DFT results

Calculations on AsSeCl (P3m1) with GLLB-SC yield a harmonic mean of the directional hole effective masses of 0.964 mₑ.
With BEEF-vdW, we obtain for LaInGa (P3m1) an average volume per atom of 27.5 A^3/atom.
With r²SCAN+D3(BJ), we obtain for SiSSe (Ima2) (ε_biax = +2% in the (010) plane) a frequency of the lowest Γ-point optical mode (negative values denote imaginary frequencies) of 61.38 cm⁻¹.
Calculations on MoPt2Au2 (P-3m1) with HISS yield an average volume per atom of 16.0 A^3/atom.